| formula | symmetry | case | functional | remark | result |
|---|---|---|---|---|---|
| cubic Al3 Sc1 | Pm3̄m | Ta_Sc at the (111) SISF, with a shift of 1/3[-1-12] | DFT (r2SCAN) | - | net atomic charge of Ta from Bader analysis, site nearest the fault plane -0.62 e; d_min(Ta–X) at the site nearest the fault plane, X = any neighboring atom 2.823 Å; Bader charge of Ta far from the fault -0.65 e; Ta nearest-neighbour distance far from the fault plane 2.858 Å; ΔV_rel at a site remote from the fault plane -7.6 Å3 |
| a-InGaZnO₄ at a low density of 5.53 g/cm³ | - | O atom (neighbours Ga at 1.85 Å (which has 3 O), Ga at 1.86 Å (5 O), Zn at 2.00 Å (4 O); 2.99 Å from the defect) at an O vacancy (charge +1; the missing O was bonded to 1 In and 2 Ga; nearest metals Ga at 1.7 Å, In at 2.2 Å, Ga at 2.5 Å, Zn at 3.0 Å and Ga at 3.5 Å) | DFT (r2SCAN) | a learned potential made the glass; it may ionize in a larger cell; this form is never the stable one in HSE06 | spin-up minus spin-down s-electron count in the atomic PAW sphere 0.005 electrons; p component of the local spin magnetization in the PAW sphere 0.053 electrons |
| fluorine-terminated m-ZrO₂(1̄11) with a F surface density of 18.0 nm⁻² | - | ligand transfer F* + HBr → Br* + HF, which hands Br to a top Zr atom (originally bonded to 5 F and 3 O), 1.33 nm² cell | rev-vdW-DF2//r²SCAN+rVV10 | not checked against measurements; the ligand ends on another atom; the starting site has a lower form; the surface is metastable, as it has a lower form | E_rxn, isolated reactants to isolated products 0.38 eV |
| lone Ti adatom on suspended monolayer graphene with a Stone-Wales defect | - | where it lands | r²SCAN+rVV10 | - | Bader charge on the Ti atom 1.42 e; site-projected moment of Ti (Hirshfeld scheme) 0.00 μB; total magnetic moment 0 μB; closest Ti–C distance 2.00 Å |
| a-MoO₃ surface (4.1 OH nm⁻²) representing the native oxide of molybdenum | - | reaction EtOH → OEt* + H* (by O-H scission; EtOH = ethanol), 1.46 nm² cell, gas at 10 Pa | transition-state theory on r²SCAN+rVV10 | this method missed its lab check on sticking probabilities; a lower path may exist; one patch of a glass that a learned potential made; the product can fall back, so it assumes a further step that takes 1 s; with estimated vibrations | log10 of the net turnover frequency in s⁻¹ at 150 °C, neglecting competing reactions -4.5; log10 of the net turnover frequency in s⁻¹ at 250 °C, neglecting competing reactions -5.9; log10 of the net turnover frequency in s⁻¹ at 350 °C, neglecting competing reactions -7.2; log10 of the net turnover frequency in s⁻¹ at 450 °C, neglecting competing reactions -8.0 |
| Si-terminated fluorite CoSi2(111) / one sheet of h-BN / Si-terminated fluorite CoSi2(111) junction | - | listed from the bottom up, matched at 4:9:4 surface cells, close-packed rows parallel, the two leads twinned, taking the sheet's zigzag rows | r²SCAN+rVV10 | an idealized interface | net Bader charge per unit area on the bottom CoSi₂ layer 0.0 e/nm²; net Bader charge per area of the h-BN -0.1 e/nm²; net Bader charge per area σ_Bader of the upper CoSi₂ 0.0 e/nm² |
| methyl-terminated amorphous SiO₂ with residual OH (2.8 Si-CH₃ and 1.4 OH per nm²), a model of SiOCH | - | reaction O-H* + butanal → O-(butanal·H)*, 1.45 nm² cell | HSE06-D3(BJ)//r²SCAN+rVV10 | not checked against measurements; one patch of a glass that a learned potential made; the slab may have a lower form | final-state energy with products adsorbed, relative to reactants at infinite separation -0.90 eV |
| clean TiN (100) facet | - | full inhibitor layer of diethyl disulfide (bound by Et2S2 → 2 C2H5S*), 1.78 nm² cell, 2.8 molecules per nm² | r²SCAN+rVV10 | its electronic state is in doubt | work function 3.63 eV |
| reaction H₂O* + I* → HI* + OH* on the W(110) surface | - | - | rev-vdW-DF2 | this method missed its lab check | E_a relative to separately adsorbed reactants 1.19 eV |
| (110) face of germanium capped with hydrogen atoms | - | reaction SnCl4(g) + H* → SnCl3* + HCl(g) (exchange with a surface group; the two bonds swap partners) at a surface Ge atom, 1.36 nm² cell | HSE06-D3(BJ)//r²SCAN+rVV10 | not checked against measurements | E_a from the adsorbed state 1.54 eV; apparent activation energy (TS relative to the separated reactants) 1.05 eV; barrier for the back reaction of the adsorbed products 1.91 eV; overall reaction barrier, maximum energy rise from any state to a subsequent state, including product desorption 1.54 eV |
| Cl-doped Cu(110) (one substitutional dopant, site 3.7 Å below the surface) | - | - | rev-vdW-DF2 | - | height of the chlorine atom over the uppermost atoms of the pristine surface -3.29 Å; off-centre displacement of the chlorine atom 0.45 Å; shortest d(Cl–Cu) 2.46 Å; Cl Bader charge -0.54 e; max. host atom displacement 0.40 Å |
| Nb | Im-3m | free-standing 0.45 nm diameter [110] nanowire, 4 atoms per repeat | PBEsol on rescaled r²SCAN geometries | run without spin, though it may be magnetic | g(E_F), electronic density of states per atom at the Fermi level 1.84 states/(eV atom) |